La₅Co₂Te (space group Fmmm) by HSE06 (remark: doubtful: this method may have relaxed the cell to another structure than the given one) => density of states within about 0.4 eV of the Fermi level 0.748 states/eV per atom
Ca₃Cu₄Ga₄ (space group I4̄3m), Pt substitutional on Cu (Pt(Cu)), sublattice concentration 1/16 by HSE12 => density of states within about 0.4 eV of the Fermi level 0.347 states/eV per atom
UFe8Al4 (space group I4/mmm) by PBEsol+SOC (remark: doubtful) => density of states within about 0.4 eV of the Fermi level 1.130 states/eV per atom, largest spin moment on one atom 1.719 μB, largest orbital moment on one atom, in size 0.974 μB
Pt₃Cu₂Al₃ (space group P4mm), neutral vacant Al site (Va(Al)) (next to 4 Al, 4 Cu and 4 Pt), simulation box of 32 atoms by PBEsol => density of states within about 0.4 eV of the Fermi level 0.398 states/eV per atom
ordered TaMoS₂.₅Se₁.₅ (space group P3m1), Sc substitutional on Ta (Sc(Ta)) (next to 3 S and 3 Se), sublattice concentration 1/6 by LDA => density of states within about 0.4 eV of the Fermi level 0.336 states/eV per atom
Au3Ag8 (space group C2/m) by r2SCAN+SOC => density of states within about 0.4 eV of the Fermi level 0.254 states/eV per atom
NbIr₇ (space group Fm3̄m), neutral vacant Ir site (Va(Ir)) (next to 10 Ir and 2 Nb), simulation box of 32 atoms by PBEsol => density of states within about 0.4 eV of the Fermi level 0.799 states/eV per atom
Ti₄InSiC₂ (space group P6̄m2) by r2SCAN => density of states within about 0.4 eV of the Fermi level 0.375 states/eV per atom
Zr₂IrCo (space group P4/mmm), Ti substitutional on Zr (Ti(Zr)), sublattice concentration 1/16 by r2SCAN (remark: not the ground state) => density of states within about 0.4 eV of the Fermi level 0.583 states/eV per atom, spin polarisation near the Fermi level 33.63 %, net spin moment of the cell 13.03 μB, largest spin moment on one atom 1.698 μB
LaRh₂GaGe (space group I4mm), Sn substitutional on Ga (Sn(Ga)), sublattice concentration 1/5 by HSEsol => density of states within about 0.4 eV of the Fermi level 0.358 states/eV per atom
FeCo₂NiSe₆ (space group R3), Mn substitutional on Co (Mn(Co)) (site 2 of 2), sublattice concentration 1/6 by r2SCAN => density of states within about 0.4 eV of the Fermi level 0.519 states/eV per atom, spin polarisation near the Fermi level 6.59 %, net spin moment of the cell 12.68 μB, largest spin moment on one atom 3.828 μB
Co7Pd4Ni5 (space group Pmm2), Fe substituting for Ni (next to 2 Co, 8 Ni and 2 Pd), 10% Fe by PBEsol => density of states within about 0.4 eV of the Fermi level 1.072 states/eV per atom, spin polarisation near the Fermi level -67.32 %, net spin moment of the cell 36.19 μB, largest spin moment on one atom 2.800 μB